Calculated properties

[r²SCAN] Tb5NiBi2 [Pnma] (remark: 4f levels left out): calculated band gap Eg = 0.00 eV
[HSE06] Ba₂ZnO₂F₂ [Cmce]: calculated band gap Eg = 3.06 eV